Mg2Sc (P63/mmc), neutral Sc vacancy, 24-atom cell by optB88-vdW -> density of states within about 0.4 eV of the Fermi energy 1.069 states/eV per atom